When ZnTiF6 (zinc hexafluorotitanate) (space group #225) is calculated with r²SCAN, the formation energy from the elements is -3.28 eV per atom.
When Zn6AuAg5 (space group #71) is calculated with r²SCAN, the formation energy from the elements is -0.07 eV per atom.